Simulation summary

At the Meep, on r²SCAN+rVV10 level, GeSiTe₃ (P3̄1m) shows a wire-grid extinction ratio at 248 nm of 30.0 dB and a wire-grid transmittance at 248 nm of 50 %. According to Meep, on r²SCAN+rVV10, Sn₂Al₂Sr₃ (Immm) has a wire-grid extinction ratio at 248 nm of 18.6 dB and a wire-grid transmittance at 248 nm of 43 %. At the Meep, on r²SCAN+U with the gap of HSE06 level, MgV2O5 (Cmcm) shows a wire-grid extinction ratio at 248 nm of 2.0 dB and a wire-grid transmittance at 248 nm of 92 %. According to Meep, on r²SCAN+U with the gap of HSE06, V₄Zn₂O₉ (P1̄) has a wire-grid extinction ratio at 248 nm of 19.3 dB and a wire-grid transmittance at 248 nm of 54 %. According to Meep, on r²SCAN+U with the gap of HSE06, trirutile Cr₂TeO₆ has a wire-grid extinction ratio at 248 nm of 6.1 dB and a wire-grid transmittance at 248 nm of 80 %. According to Meep, on r²SCAN, AuSc₂ (Pnma) has a wire-grid extinction ratio at 248 nm of 19.7 dB and a wire-grid transmittance at 248 nm of 46 %. According to Meep, on r²SCAN, Ga₃PdSm₂ (Cm) has a wire-grid extinction ratio at 248 nm of 25.4 dB and a wire-grid transmittance at 248 nm of 48 %. At the Meep, on r²SCAN with the gap of HSE06 level, IrPtCa₂O₆ (C2/m) shows a wire-grid extinction ratio at 248 nm of 17.9 dB and a wire-grid transmittance at 248 nm of 54 %.